crystal; theory; remark; adsorption energy from the free atom (negative if bound) [eV]
isolated Mo adatom on strained Pt(111) (in-plane εxx = εyy = −3%); RPBE; "the same calculation in r2SCAN+rVV10 missed its lab check on metal adatoms; functionals disagree on its spin"; -3.799
a single Mo adatom on Al(111) with Pt in a quarter of its top layer; r2SCAN+rVV10; "this method missed its lab check on metal adatoms; the adatom is metastable, as it's lower once it enters or rearranges the surface; the added element's arrangement is assumed"; -2.484
lone C adatom on the bare (010) face of NiSi (space group No. 62 in the Pnma setting, b shortest); rev-vdW-DF2; "not checked against measurements; the thin slab distorts; the surface is metastable, as it has a lower form"; -6.932
aluminum adatom on ruthenium (10-10); PBEsol; the same calculation in r2SCAN+rVV10 missed its lab check on metal adatoms; -5.044
a single Ag adatom on monolayer 1T-PtS2; PBEsol; the same calculation in r2SCAN+rVV10 missed its lab check on metal adatoms; -1.373
a single Ti adatom on Cu(111) under 3% of biaxial tension; RPBE; the same calculation in r2SCAN+rVV10 missed its lab check on metal adatoms; -2.859
a single B adatom on Rh(111); PBEsol; not checked against measurements; -6.908
single Zn adatom on clean InAs(110); r2SCAN+rVV10; this method missed its lab check on metal adatoms; -0.991
isolated Mn adatom on Ir(111) under 1.5% biaxial tensile strain; RPBE; the same calculation in r2SCAN+rVV10 missed its lab check on metal adatoms; -3.378
silver adatom on molybdenum (100); r2SCAN+rVV10; "this method missed its lab check on metal adatoms; the slab's magnetism may be an artefact"; -3.299